DFT results

[r²SCAN] B2 ScPt (Pm-3m): magnetic moment = 0.00 μB/atom
[r²SCAN] Sr2WRe2O12 (Pba2): magnetic moment = 0.00 μB/atom
[r²SCAN+rVV10] Tl2BiGaTe4 (I-42m): magnetic moment = 0.00 μB/atom
[r²SCAN] LiCd2SbTe (R3m): magnetic moment = 0.00 μB/atom
[GGA-PBEsol] SnPO3F (P1): magnetic moment = 0.00 μB/atom
[HSE06+D3] Ta2O5 (C2/m): magnetic moment = 0.00 μB/atom
[r²SCAN+rVV10] Ta4MoTe2 (I4/mmm): magnetic moment = 0.00 μB/atom
[r²SCAN] cubic LaAlO3 (Pm-3m): magnetic moment = 0.00 μB/atom